triclinic Cs2Li2SiSe4 (P-1, no. 2); r²SCAN+rVV10 shifted to the HSE06 gap; refractive index at 589 nm (at 19° from a): 2.11; refractive index at 589 nm (at 9° from b): 2.15; refractive index at 589 nm (at 21° from c): 2.16
rhombohedral Cs3K2AuSb2 (R-3m, no. 166); r²SCAN+rVV10; volume: 40 Å³ per atom
LiCd2MoF8 (Cmmm); r²SCAN+U shifted to the HSE06 gap; refractive index at 589 nm (along a): 1.56; refractive index at 589 nm (along b): 1.57; refractive index at 589 nm (along c): 1.60
PbAs4Te7 (P-3m1); r²SCAN+rVV10; electrons per atom (filled shells, As 4p): 3.0; band centre from the valence band top (filled shells, As 4p): -4.12 eV; electrons per atom (filled shells, Te 5s): 1.9; band centre from the valence band top (filled shells, Te 5s): -11.08 eV; electrons per atom (filled shells, Te 5p): 4.1; band centre from the valence band top (filled shells, Te 5p): -2.67 eV
HgAl2Te3Se (P1); r²SCAN+rVV10; hole mass (at 19° from the normal to the ac plane): 0.44 m_e; hole mass (at 15° from a): 0.87 m_e; hole mass (at 11° from [1−11]): 2.5 m_e
trigonal CsBaPuCl6 (P-31c, no. 163); r²SCAN+rVV10 shifted to the HSE06 gap; refractive index at long wavelengths: 1.57; electronic permittivity: 2.47; refractive index at 589 nm: 1.59; birefringence at long wavelengths: 0.029; birefringence at 589 nm: 0.031; Abbe number: 55
orthorhombic LaH2At (Pmmn, no. 59); DFT-r2SCAN; energy above hull: 24 meV/atom; density: 7.30 g/cm³; formation energy with spin-orbit coupling: -0.927 eV/atom
triclinic NaCu2UI8 (P-1, no. 2); r²SCAN+U; formation energy: -0.8 eV per atom